Within HSE06 on r2SCAN geometries, an O atom (bonded to 2 Ga and 2 Zn; to 1 Ga and 2 Zn without the defect; 3.82 Å from the defect) at an O vacancy (charge +2; the missing O was bonded to 1 In, 2 Ga and 1 Zn; nearest metals Ga at 1.9 Å, Ga at 2.0 Å, Zn at 2.1 Å, In at 2.5 Å and Zn at 3.7 Å) in a-InGaZnO4 at a low density of 5.24 g/cm³ (remark: such values missed their lab check; a learned potential made the glass; includes a lasting rearrangement of the glass; the sign means little, as η is near 1) is found to have an electric quadrupole coupling constant C_Q of the O-17 nucleus of 1.84 MHz.
gaseous Al(CH2CHCH2)(C2H5)2 (10 Pa diluted in 100 Pa N2) was studied in unimolecular rate theory on r2SCAN-D4//PBE0-D3(BJ) (remark: the same calculation in ωB97M-V missed its lab check on main-group rates), where its common logarithm of the upper bound to the total one-step unimolecular thermal decomposition rate in s⁻¹ at 100 °C equals -5.2, its common logarithm of the upper bound to the total one-step unimolecular thermal decomposition rate in s⁻¹ at 200 °C equals -1.4, its common logarithm of the upper bound to the total one-step unimolecular thermal decomposition rate in s⁻¹ at 300 °C equals 1.1, its common logarithm of the upper bound to the total one-step unimolecular thermal decomposition rate in s⁻¹ at 400 °C equals 2.9 and its lower bound on the temperature at which the total one-step unimolecular decomposition rate reaches 0.01 s⁻¹ equals 180 °C.
gaseous GeClI3 (name: chlorotriiodogermane) was studied in ωB97M-V without VV10//ωB97X-D3(BJ) (remark: not checked against measurements), where its α_iso (static, electronic) equals 22.4 Å³.
Within ωB97M-V/C-PCM//B3LYP-D4 with no outer waters, the aqueous equilibrium [Ni(H2O)6]²⁺ + SO3²⁻ ⇌ [Ni(SO3)(H2O)5] + H2O (ligand, in any protonation state: sulfite) (remark: the same calculation in ωB97M-V/SMD missed its lab check) is found to have a decadic logarithm of the complexation constant at 25 °C of 23.7.